Calculated properties

Calculations on a surface O atom (bonded to Al, and to B of the adsorbate; 0.3 Å above the adsorbate-free surface's top heavy atom) beside the adsorbed product of the step O-H* + BCl3 → O-BCl2* + HCl on (0001)-oriented α-Al2O3 with its surface hydroxylated to 15.3 bridging OH per nm² (coverage 0.73 × 10¹⁴ cm⁻²) with r²SCAN ΔSCF on r²SCAN+rVV10 geometries (remark: its lab check passed, but had no case like this; the product may have lower forms) yield an O 1s core ionization energy (relative to the vacuum level of the surface with no adsorbate, calibrated using one experimental peak) of 536.18 eV, an O 1s CLS relative to the substrate component of 1.94 eV, an initial-state contribution to the O 1s core-level shift relative to the substrate peak of 1.63 eV and a final-state contribution to the O 1s core-level shift relative to the substrate peak of 0.31 eV.

Calculations on an O atom (bonded to H and C, and to Hf of the surface; donating an H bond to O) of intact adsorbed acetylacetone (enol) on clean monoclinic HfO2(-111) slab (coverage 0.76 × 10¹⁴ cm⁻²) with r²SCAN ΔSCF on r²SCAN+rVV10 geometries (remark: its lab check passed, but had no case like this; at best metastable, as a reacted form is lower) yield an O 1s core ionization energy (relative to the vacuum level of the surface with no adsorbate, calibrated using one experimental peak) of 537.99 eV, an O 1s CLS relative to the substrate component of 2.51 eV, an initial-state contribution to the O 1s core-level shift relative to the substrate peak of 1.36 eV and a final-state contribution to the O 1s core-level shift relative to the substrate peak of 1.15 eV.